Task: estimate the r2SCAN result for iron-tungsten-boron metallic glass (71 at.% Fe, 5 at.% W and 24 at.% B) (remark: a learned potential made the glass).
Answer: harmonic heat capacity (100 K) 0.202 J/(g K), harmonic heat capacity (150 K) 0.292 J/(g K), harmonic heat capacity (200 K) 0.348 J/(g K), harmonic heat capacity (250 K) 0.385 J/(g K), harmonic heat capacity (300 K) 0.409 J/(g K) and harmonic heat capacity (400 K) 0.438 J/(g K)

Q: What does r2SCAN+rVV10 give for amorphous Ge5Te55Se40 (remark: a learned potential made the glass)?
A: The harmonic heat capacity (500 K) is 0.234 J/(g K) and the harmonic heat capacity (600 K) is 0.235 J/(g K).

Q: What does r2SCAN+rVV10 give for amorphous boron-carbon-nitrogen (30 at.% B, 56 at.% C and 14 at.% N, mass density 2.801 g cm⁻³) (remark: a learned potential made the glass)?
A: The harmonic heat capacity (100 K) is 0.104 J/(g K), the harmonic heat capacity (150 K) is 0.255 J/(g K), the harmonic heat capacity (200 K) is 0.435 J/(g K), the harmonic heat capacity (250 K) is 0.622 J/(g K), the harmonic heat capacity (300 K) is 0.800 J/(g K) and the harmonic heat capacity (400 K) is 1.11 J/(g K).

Task: estimate the r2SCAN+rVV10 result for a-Al₁₃.₇Nb₁₀.₈Mg₆.₅Hf₅O₆₄ (remark: a learned potential made the glass).
Answer: harmonic heat capacity (500 K) 0.623 J/(g K) and harmonic heat capacity (600 K) 0.650 J/(g K)

Q: What does r2SCAN+rVV10 give for amorphous Hf60Ta29Al11 oxide (remark: a learned potential made the glass)?
A: The harmonic heat capacity (500 K) is 0.346 J/(g K) and the harmonic heat capacity (600 K) is 0.359 J/(g K).

Q: What does r2SCAN+rVV10 give for amorphous germanium-tellurium (11 at.% Ge and 89 at.% Te) (remark: a learned potential made the glass)?
A: The harmonic heat capacity (500 K) is 0.203 J/(g K) and the harmonic heat capacity (600 K) is 0.204 J/(g K).

Task: estimate the r2SCAN+rVV10 result for amorphous C56B44 at 2.501 g/cm³ (remark: a learned potential made the glass).
Answer: harmonic heat capacity (500 K) 1.47 J/(g K) and harmonic heat capacity (600 K) 1.63 J/(g K)

Task: estimate the r2SCAN result for molybdenum-zirconium-cobalt metallic glass (52 at.% Mo, 36 at.% Zr and 12 at.% Co) (remark: a learned potential made the glass).
Answer: harmonic heat capacity (100 K) 0.187 J/(g K), harmonic heat capacity (150 K) 0.229 J/(g K), harmonic heat capacity (200 K) 0.249 J/(g K), harmonic heat capacity (250 K) 0.259 J/(g K), harmonic heat capacity (300 K) 0.264 J/(g K) and harmonic heat capacity (400 K) 0.270 J/(g K)

Q: What does r2SCAN+rVV10 give for amorphous Hf67Lu18Ta9La6 oxide (remark: a learned potential made the glass)?
A: The harmonic heat capacity (100 K) is 0.120 J/(g K), the harmonic heat capacity (150 K) is 0.174 J/(g K), the harmonic heat capacity (200 K) is 0.217 J/(g K), the harmonic heat capacity (250 K) is 0.248 J/(g K), the harmonic heat capacity (300 K) is 0.271 J/(g K) and the harmonic heat capacity (400 K) is 0.301 J/(g K).

Q: What does r2SCAN+rVV10 give for a-Si₂₀.₅Ca₆.₃P₅.₉Al₂.₁O₆₅.₂ (remark: a learned potential made the glass)?
A: The harmonic heat capacity (100 K) is 0.280 J/(g K), the harmonic heat capacity (150 K) is 0.428 J/(g K), the harmonic heat capacity (200 K) is 0.549 J/(g K), the harmonic heat capacity (250 K) is 0.649 J/(g K), the harmonic heat capacity (300 K) is 0.732 J/(g K) and the harmonic heat capacity (400 K) is 0.857 J/(g K).

Task: estimate the r2SCAN+rVV10 result for amorphous germanium-arsenic-tellurium-selenium (24 at.% Ge, 10 at.% As, 42 at.% Te and 24 at.% Se) (remark: a learned potential made the glass).
Answer: harmonic heat capacity (500 K) 0.252 J/(g K) and harmonic heat capacity (600 K) 0.253 J/(g K)

Task: estimate the r2SCAN+rVV10 result for a-B₃N₂ (mass density 2.518 g cm⁻³) (remark: a learned potential made the glass).
Answer: harmonic heat capacity (100 K) 0.147 J/(g K), harmonic heat capacity (150 K) 0.322 J/(g K), harmonic heat capacity (200 K) 0.517 J/(g K), harmonic heat capacity (250 K) 0.709 J/(g K), harmonic heat capacity (300 K) 0.885 J/(g K) and harmonic heat capacity (400 K) 1.18 J/(g K)

Task: estimate the r2SCAN+rVV10 result for amorphous germanium-antimony-selenium (26 at.% Ge, 30 at.% Sb and 44 at.% Se) (remark: a learned potential made the glass).
Answer: harmonic heat capacity (100 K) 0.204 J/(g K), harmonic heat capacity (150 K) 0.237 J/(g K), harmonic heat capacity (200 K) 0.253 J/(g K), harmonic heat capacity (250 K) 0.261 J/(g K), harmonic heat capacity (300 K) 0.265 J/(g K) and harmonic heat capacity (400 K) 0.270 J/(g K)

Task: estimate the r2SCAN+rVV10 result for amorphous Si51B49 oxide (remark: a learned potential made the glass; the cells have voids).
Answer: harmonic heat capacity (500 K) 1.07 J/(g K) and harmonic heat capacity (600 K) 1.15 J/(g K)

Task: estimate the r2SCAN+rVV10 result for amorphous Ta16Zr15La5Te64 oxide (remark: a learned potential made the glass).
Answer: harmonic heat capacity (500 K) 0.417 J/(g K) and harmonic heat capacity (600 K) 0.430 J/(g K)

Task: estimate the r2SCAN+rVV10 result for amorphous Hf90Al10 oxynitride with 14% N (remark: a learned potential made the glass).
Answer: harmonic heat capacity (500 K) 0.325 J/(g K) and harmonic heat capacity (600 K) 0.337 J/(g K)